First-principles data

monoclinic BrCl5In6 in #12
functional: r2SCAN+rVV10
calculated band gap Eg: 0.96 eV

monoclinic Cr2Mo2V3 in #12
functional: r²SCAN
Cr NQCC (absolute value): 3.95 MHz
maximum chromium nuclear quadrupole resonance (NQR) frequency: 2.02 MHz

orthorhombic Ir2S2Y7 in #44
functional: r²SCAN
imaginary part of the interband dielectric function at 3 eV: 9.3
imaginary part of the interband dielectric function at 5 eV: 7.5

MnV2O6 in C2/m
functional: r2SCAN+U
electron effective mass along b: 3.1 m_e
effective mass of electrons at an angle of 4° to the crystallographic c axis: 4.7 m_e
effective electron mass at 4° to the a* axis: 12 m_e

tetragonal Co2InIr2Ti2Zn in #115
functional: r²SCAN
magnetic moment per atom: 0.00 μB per atom

CuClF2 in P-1
functional: HSE06
calculated band gap Eg: 3.01 eV

Na2ZnSi in Cmcm
functional: r²SCAN
onset of interband transitions: 0.39 eV
solar absorptance at zero transmittance: 57 %
visible transmittance T_vis at a film thickness of 10 nm: 20 %
energy width ΔE of the hyperbolic window: 0.00 eV
absorptive part ε2 of the interband dielectric function averaged from 800 to 2500 nm: 3.3

cubic perovskite AgF3Mg
functional: r²SCAN
cell volume per atom: 12.0 Å³/atom

monoclinic S3Zr2 in #11
functional: r²SCAN
mean atoms-in-molecules (AIM) charge on Zr: 1.89 e
mean atoms-in-molecules (AIM) charge on S: -1.26 e

trigonal Ag2Mg6Pt in #164
functional: r²SCAN
Ag-site Vzz: -1.03 ×10²¹ V/m²
asymmetry parameter η of the Ag EFG tensor: 0.00

orthorhombic CaO9P3 in #20
functional: r²SCAN
shear modulus of elasticity: 24.8 GPa
E: 64.2 GPa
Poisson's ratio ν: 0.29
density: 2.64 g/cm³
bulk modulus (K): 50.9 GPa
universal anisotropy factor AU: 0.99

tetragonal As3Ba2La4O2 in #139
functional: r2SCAN+rVV10
mean Bader basin volume V_Bader of Ba: 30.3 Å3
mean Bader basin volume V_Bader of La: 22.7 Å3
mean Bader basin volume V_Bader of As: 39.6 Å3
mean Bader basin volume V_Bader of O: 14.3 Å3

monoclinic Ca5N6Si2 in #12
functional: r²SCAN
mh* along b: 1.1 m_e
hole effective mass at 26° from the normal to the bc plane: 1.5 m_e
hole effective mass at 26 degrees from the crystallographic c direction: 6.0 m_e

monoclinic Bi4Ca in #15
functional: r2SCAN+rVV10
Bi–Bi nearest-neighbor distance: 3.07 angstrom
dNN(Ca–Bi): 3.35 angstrom

rhombohedral LaRbSeTe in #160
functional: r2SCAN + spin-orbit coupling
Eg (r2SCAN+SOC): 1.88 eV

orthorhombic BaMn3O12P3 in #74
functional: r2SCAN+U
mean atoms-in-molecules (AIM) charge on Ba: 1.69 e
mean atoms-in-molecules (AIM) charge on Mn: 1.72 e
mean atoms-in-molecules (AIM) charge on P: 3.86 e
mean atoms-in-molecules (AIM) charge on O: -1.54 e

monoclinic Sb2Sn4Zr3 in #5
functional: r²SCAN
imaginary part of the interband dielectric function at 3 eV: 18
imaginary part of the interband dielectric function at 5 eV: 14

K2Li2ZrS4 in C2/m
functional: r2SCAN shifted to the HSE06 gap
calculated energy difference ΔE (absorption onset minus band gap): 0.11 eV
photon energy at which the direct absorption coefficient reaches 10 μm⁻¹: 3.48 eV
linear absorption coefficient (direct transitions, 589 nm): 0.00 per μm
η_max of an ideal 0.5 μm thick solar cell (direct transitions only): 15.4 %

Mg5Hf in P4/mmm
functional: r²SCAN
elastic stiffness C11: 102 GPa
elastic stiffness C12: 11.2 GPa
elastic stiffness C13: 39.8 GPa
elastic stiffness C33: 60.2 GPa
elastic stiffness C44: 59.1 GPa
elastic stiffness C66: 20.0 GPa

CrMn2AlC in P4/mmm
functional: r²SCAN
unscreened Drude plasma frequency ħω_p: 2.72 eV
lowest-energy plasmon: 16.77 eV
solar absorptance at zero transmittance: 51 %
visible transmittance T_vis at a film thickness of 10 nm: 30 %
absorptive part ε2 of the interband dielectric function averaged from 800 to 2500 nm: 24

tetragonal In2PtRu in #123
functional: r²SCAN
enthalpy of formation: -0.30 eV per atom

cubic CPtSc3 in #221
functional: r²SCAN
3d orbital population per Sc atom (occupied states): 1.7
mean energy of the filled scandium 3d states measured from the Fermi level: -2.28 eV
5d orbital population per Pt atom (occupied states): 9.1
mean energy of the filled platinum 5d states measured from the Fermi level: -2.98 eV
2p orbital population per C atom (occupied states): 3.6
mean energy of the filled carbon 2p states measured from the Fermi level: -2.53 eV

tetragonal BiSc2 in #129
functional: r²SCAN
ωp: 2.83 eV
root-mean-square Fermi velocity: 3.47 ×10⁵ m/s
ρ0 × λ: 22.0 ×10⁻¹⁶ Ω m²
plasma frequency along the direction where it is lowest: 1.67 eV
ħω_p (max): 3.26 eV
product of bulk resistivity and mean free path (ρ0λ) along the optimal axis: 16.8 ×10⁻¹⁶ Ω m²

hexagonal Ca2RhZn3 in #194
functional: r²SCAN
mean atoms-in-molecules (AIM) charge on Ca: 1.30 e
mean atoms-in-molecules (AIM) charge on Rh: -1.35 e
mean atoms-in-molecules (AIM) charge on Zn: -0.42 e

SrCrO4 in I41/a
functional: r²SCAN
effective mass of electrons: 2.80 m_e

trigonal F6GaInV in #149
functional: r2SCAN+U
4p orbital population per Ga atom (occupied states): 0.6
Ga 4p-band center vs. VBM (occupied states): -7.48 eV
3d orbital population per V atom (occupied states): 3.4
V 3d-band center vs. VBM (occupied states): -0.65 eV
2p orbital population per F atom (occupied states): 5.6
F 2p-band center vs. VBM (occupied states): -6.19 eV

monoclinic C12H18N2O2 in #15
functional: r2SCAN+rVV10
ΔE(VB1–VB2): 0.00 eV

cubic AgCd3F12Rb4 in #229
functional: r²SCAN
4p orbital population per Rb atom (occupied states): 6.0
Rb 4p-band center vs. VBM (occupied states): -9.23 eV
4d orbital population per Ag atom (occupied states): 9.3
Ag 4d-band center vs. VBM (occupied states): -2.81 eV
4d orbital population per Cd atom (occupied states): 9.9
Cd 4d-band center vs. VBM (occupied states): -6.35 eV

orthorhombic ClORb3 in #62
functional: r2SCAN+rVV10
mh* along b: 3.9 m_e

monoclinic MnN2Sr in #14
functional: HSE06
calculated band gap Eg: 1.08 eV

trigonal AlO6PbTe in #163
functional: r²SCAN
imaginary part of the interband dielectric function at 0.5 eV: 0.00
imaginary part of the interband dielectric function at 0.75 eV: 0.00
imaginary part of the interband dielectric function at 1 eV: 0.00
imaginary part of the interband dielectric function at 1.25 eV: 0.00
imaginary part of the interband dielectric function at 1.5 eV: 0.02
imaginary part of the interband dielectric function at 2 eV: 1.2

triclinic CoO24P6V3 in #1
functional: r2SCAN+U
elastic stiffness C11: 131 GPa
elastic stiffness C12: 11.1 GPa
elastic stiffness C13: 46.4 GPa
elastic stiffness C22: 130 GPa
elastic stiffness C23: 45.3 GPa
elastic stiffness C33: 91.1 GPa